We ran vdW-DF-C09 on Ru2RhCo4Ni (P4/mmm) (remark: doubtful: it includes the strain energy of another functional's geometry) and found that its formation energy is 0.1 eV/atom.
We ran r2SCAN on ScPt5As (P4/mmm) and found that its volume per atom is 16 A^3/atom.
We ran PBEsol+DMFT on Ni4 Rh1 (I4/mmm, tetragonal) (+1% (001) biaxial strain) and found that its theoretical Eg is 0.0 eV.
We ran PBEsol on Pd1 Ru1 Si3 V1 (Pmm2, orthorhombic) (fixed VRuCoSi3 cell) and found that its density of states within about 0.2 eV of the Fermi energy is 0.439 states/eV per atom.
When MgHf3C (Pm-3m) is calculated with PBEsol, the formation energy is -0.3 eV/atom.
We ran r2SCAN on In3 O2 Y9 (P-3m1, trigonal) (applied [11-20]–[1-100] shear of +1.8%) and found that its density of states within about 0.4 eV of the Fermi energy is 0.791 states/eV per atom, its total energy per atom referenced to zero strain is 0.989 meV atom⁻¹ and its shear stress τ is 0.751 GPa.
We ran N12 on Sr2Ag2PSb (P-6m2) and found that its density of states within about 0.2 eV of the Fermi energy is 0.052 states/eV per atom.
When Ag1 In4 Ni1 (P4/mmm, tetragonal) is calculated with PBEsol, the volume per atom is 21 A^3/atom.
When Nb3 Se10 V1 (Pm, monoclinic) (+1% (001) biaxial strain) is calculated with HSE06+D3(BJ), the theoretical lowest direct band-gap energy E_dir is 0.429 eV.
We ran CAM-B3LYP on Sr3MoO6 (C2/m) (at 5 GPa) and found that its optical absorption threshold at 10 per micron is 7.309 eV, its reflectance at 589 nm is 9.293 %, its index of refraction n for 589 nm light is 1.877, its imaginary part of the refractive index at 589 nm is 0.000, its index of refraction n for 193 nm light is 2.236 and its imaginary part of the refractive index at 193 nm is 0.000.
We ran MACE-MPA-0 (machine-learned potential) on HfTi5Ga2O2 (Amm2) and found that its compression modulus is 170 GPa.
When Ga1 Nb6 Pd1 (P-3, trigonal) is calculated with r2SCAN, the density of states within about 0.4 eV of the Fermi energy is 0.954 states/eV per atom and the configurational energy (Pm-3 ordering taken as zero) is -28.34 meV atom⁻¹.